According to r2SCAN+rVV10, Sc3Au2Cu (space group #164) has a ΔEf of -0.68 eV/atom.